Computed values

* W₂MoS₃Se₃ (No. 8), freestanding sheet, 2-layer slab: LDA (remark: doubtful) valence band maximum below the vacuum level 5.6 eV
* ordered Hf₀.₅Zr₀.₅S₂ (No. 12), freestanding sheet, 3-layer slab: HSE06@PBE valence band maximum below the vacuum level 6.9 eV
* B1 yttrium nitride, (110)-oriented surface, t_film = 3.5 Å: LDA valence band maximum below the vacuum level 3.1 eV
* 1T-hafnium disulfide (No. 164), freestanding sheet, 2-layer slab: r²SCAN valence band maximum below the vacuum level 6.6 eV
* Sn3GeO4 (I4mm), sheet, 2 layers: TPSS valence band maximum below the vacuum level 4.6 eV
* MoSeTe (No. 164), freestanding sheet, 3-layer slab: HSE06@PBE (remark: doubtful) valence band maximum below the vacuum level 5.1 eV
* ε-lutetium sulfide, (0001)-oriented surface, t_film = 9.0 Å: PBE valence band maximum below the vacuum level 7.0 eV
* half-Heusler ScPdSb (F-43m), (110) surface, 8.9 Å film: HSE06 valence band maximum below the vacuum level 3.9 eV
* Sc₂Sb₂SeS₃Te₂, freestanding sheet: PBE (remark: doubtful) valence band maximum below the vacuum level 6.0 eV
* Si₂CN₄ (No. 41), (100)-oriented surface, t_film = 11.1 Å: PBE0@PBE valence band maximum below the vacuum level 7.8 eV
* In₂GaAs₂Sb (No. 44), (100)-oriented surface, t_film = 8.6 Å: PBEsol valence band maximum below the vacuum level 4.9 eV
* fluorite-type strontium fluoride, (110)-oriented surface, t_film = 8.2 Å: HSE06@PBE valence band maximum below the vacuum level 8.3 eV [experimental value: SrF2 (Fm-3m): ionisation energy 10.96 eV (printed as work function, Fermi energy plus half the gap)]
* In2AlAs3 (I-4m2), (100) surface, 4.2 Å film: PBE valence band maximum below the vacuum level 5.2 eV
* ordered Sb₂Se₀.₅Te₂.₅ (No. 12), freestanding sheet, 1 monolayer: rev-vdW-DF2 valence band maximum below the vacuum level 5.1 eV
* hexagonal La2O3 (P-3m1), (0001) surface, 12.4 Å film: PBE valence band maximum below the vacuum level 5.6 eV
* HfSSe, freestanding sheet: PBE valence band maximum below the vacuum level 5.9 eV